Simulation summary

At the TASK level, β-Mg3As2 shows a calculated energy difference ΔEg between the smallest direct and fundamental band gaps in TASK of 0.63 eV.

At the TASK level, AgZnGeTe3 (space group P21/c) shows a calculated energy difference ΔEg between the smallest direct and fundamental band gaps in TASK of 0.04 eV.

At the TASK level, MgHg2ZnSe4 (space group I-42m) shows a calculated energy difference ΔEg between the smallest direct and fundamental band gaps in TASK of 0.00 eV.

At the TASK level, α-CdP2 shows a calculated energy difference ΔEg between the smallest direct and fundamental band gaps in TASK of 0.26 eV.

According to TASK, YIn2N3 (space group Cmc21) has a calculated energy difference ΔEg between the smallest direct and fundamental band gaps in TASK of 0.08 eV.

According to TASK, Be2PH (space group Pm) has a calculated energy difference ΔEg between the smallest direct and fundamental band gaps in TASK of 0.02 eV.

At the TASK level, CaGa2Si2As4 (space group R-3m) shows a calculated energy difference ΔEg between the smallest direct and fundamental band gaps in TASK of 0.37 eV.

At the TASK level, YCu3Te3 (space group R-3) shows a calculated energy difference ΔEg between the smallest direct and fundamental band gaps in TASK of 0.45 eV.

At the TASK level, AgIn(SeO4)2 (space group C2/m) shows a calculated energy difference ΔEg between the smallest direct and fundamental band gaps in TASK of 0.16 eV.

According to TASK, Ag3CuZn4Ge2Si2Te12 (space group P1) has a calculated energy difference ΔEg between the smallest direct and fundamental band gaps in TASK of 0.03 eV.

At the TASK level, SrZnOS (space group P63mc) shows a calculated energy difference ΔEg between the smallest direct and fundamental band gaps in TASK of 0.00 eV.

At the TASK level, ZnSiO3 (space group R3c) shows a calculated energy difference ΔEg between the smallest direct and fundamental band gaps in TASK of 0.00 eV.

At the TASK level, GeB4Se4 (space group I-4) shows a calculated energy difference ΔEg between the smallest direct and fundamental band gaps in TASK of 1.08 eV.

At the TASK level, InSiAsS (space group R3m) shows a calculated energy difference ΔEg between the smallest direct and fundamental band gaps in TASK of 0.48 eV.

At the TASK level, YSc2N3 (space group P-3m1) shows a calculated energy difference ΔEg between the smallest direct and fundamental band gaps in TASK of 0.79 eV.

According to TASK, pseudobrookite Sc2TiO5 has a calculated energy difference ΔEg between the smallest direct and fundamental band gaps in TASK of 0.11 eV.